With DFT (PBEsol), we obtain for Na2In3Br5 (C2/m) a polycrystalline transverse sound velocity of 1.290 km/s and an elastic Debye temperature θD of 137.3 K.